Task: estimate the ωB97M-V//ωB97X-D3(BJ) result for the gas-phase DI process e⁻ + SiF(NH3) → 2e⁻ + SiF⁺ + NH3 (remark: not checked against measurements).
Answer: reaction threshold energy from thermochemistry at 0 K 7.90 eV

Task: estimate the ωB97M-V//ωB97X-D3(BJ) result for the gas-phase dissociative electron attachment e⁻ + B(AsH3) → B⁻ + AsH3 (remark: not checked against measurements).
Answer: reaction threshold energy from thermochemistry at 0 K -0.14 eV

Q: What does ωB97M(2)//PBE0-D3(BJ) give for the gas-phase reaction Si(OiPr)4 + H2O → Si(OH)(OiPr)3 + iPrOH (remark: not checked against measurements)?
A: The ΔrH(298 K) is 9.5 kJ mol⁻¹.

Q: What does LAK + Boltzmann transport with a constant mean free path give for the lanthanum ruthenium silicide LaRu2Si2 [I4/mmm, no. 139] (cell and coordinates from the r²SCAN meta-GGA) (remark: the same calculation in r2SCAN missed its lab check; so anisotropic that a polycrystal's value can lie far from the mean)?
A: The nH(295 K) from the magnitude of the mean Hall coefficient is 2.50 ×10²² cm⁻³ and the μ_Hall/ℓ (T = 295 K, MFP ℓ in nm) is 1.51 cm² V⁻¹ s⁻¹.

Q: What does ωB97X-D3(BJ) give for gaseous TeHEt (name: ethylhydridotellurium)?
A: The Hirshfeld atomic charge of Te is 0.03 e, the partial charge (Hirshfeld) of the lone H on central Te is 0.00 e and the Hirshfeld (stockholder) charge of the coordinated ethyl group is -0.03 e.

Q: What does PW6B95-D3(BJ)//ωB97X-D3(BJ) give for the reactant complex of the gas-phase silylation AlH(CH3)2 + Si2Cl6 → AlH(SiCl3)(CH3) + SiCl3CH3 (singlet) (remark: not checked against measurements)?
A: The relative enthalpy ΔH at 298 K (isolated reactants taken as zero) is -35.5 kJ mol⁻¹.

Task: estimate the harmonic transition-state theory on optB88-vdW//rev-vdW-DF2 result for the surface reaction CH3NHCH2CH_ads → CH3NHCH2C_ads + H_ads on single-crystal Ni(111) (remark: the same calculation in rev-vdW-DF2 missed its lab check on barriers).
Answer: lg(k_fwd/s⁻¹) at 200 °C 9.5, lg(k_fwd/s⁻¹) at 300 °C 10.2, lg(k_fwd/s⁻¹) at 400 °C 10.6 and log10 kb (s⁻¹ per site, unit coverages) at 300 °C 7.8

Task: estimate the r2SCAN result for an In atom (bonded to 6 O; 3.22 Å from the defect) at interstitial H (charge +1; as a hydroxyl; nearest metals In at 2.7 Å, In at 2.8 Å, In at 3.1 Å, In at 3.2 Å and In at 3.2 Å) in amorphous In2O3 (a-In2O3) (remark: not checked against measurements; a learned potential made the glass; includes a lasting rearrangement of the glass; without the cell's charged background, about 0.2 eV higher per unit of positive charge; with the core hole its sign may differ).
Answer: initial-state contribution to the In 1s binding energy shift from the average over In atoms in the defect-free film -0.21 eV and change in the atom's initial-state In 1s binding energy on introducing the defect 0.07 eV

Q: What does LAK on r2SCAN geometries give for a Ga atom (bonded to 6 O; 2.42 Å from the defect) at interstitial H (charge -1; as a hydroxyl; nearest metals Ga at 2.4 Å, In at 2.4 Å, Zn at 2.5 Å, Zn at 2.7 Å and In at 3.1 Å) in amorphous In-Ga-Zn oxide (In:Ga:Zn = 2:2:1) (remark: such values missed their lab check; a learned potential made the glass; metals trap two of the electrons, and in HSE06 such forms are almost never as stable as charge +1; includes a lasting rearrangement of the glass)?
A: The C_Q(⁷¹Ga) is 9.1 MHz.

Q: What does HSE06 on r2SCAN+rVV10 geometries give for Si on the Hf sublattice at the 180° domain boundary on (100) in polar orthorhombic HfO2 (Pca2_1, No. 29) (tetragonal order retained and polar layers in registry across the DW, defect charge 0, site (0, 0, 0) of the nonpolar reference cell, 1 defect/51 Å² of DW) (remark: not checked against measurements; the fixed cell favours places midway through a step; the wall is held partway through a step, so it depends on the defects' spacing)?
A: The domain-wall binding energy of the defect (positive = bound) is 0.695 eV.

Q: What does transition-state theory on r2SCAN+rVV10 give for the reaction Hf(NMe2)4 → Hf(NMe2)3* + NMe2* (Hf(NMe2)4 = tetrakis(dimethylamido)hafnium) at a full inhibitor layer of diethyl sulfide (bound by Et2S → C2H5S* + C2H5*; 2.5 per nm²) on pristine Ru(0001) (at a gas pressure of 10 Pa, in a 1.57 nm² simulation cell) (remark: not checked against measurements; a product has no bond to the surface, and might desorb; an unconfirmed saddle; includes a rearrangement of the surface; the inhibitors move aside, over an unknown barrier; the product can fall back, so it assumes a further step that takes 1 s; with estimated vibrations)?
A: The log10 of the site-normalised net rate (s⁻¹) at 150 °C, parallel reactions not considered is -19.1, the log10 of the site-normalised net rate (s⁻¹) at 250 °C, parallel reactions not considered is -19.3 and the log10 of the site-normalised net rate (s⁻¹) at 350 °C, parallel reactions not considered is -19.4.

Q: What does r2SCAN give for the Σ13 (510)[001] symmetric tilt grain boundary in bcc Ta (remark: this method missed its lab check)?
A: The GBE is 1.391 J m⁻² and the excess volume per unit area is 0.18 angstrom.